Computed values

Within DFT (r2SCAN), Pd on the Ir site in Y<sub>4</sub>RuIr [C2/c] (sublattice concentration 1/4) is found to have a near-Fermi-level density of states (DOS, window half-width ≈ 0.4 eV) of 0.804 states/eV per atom.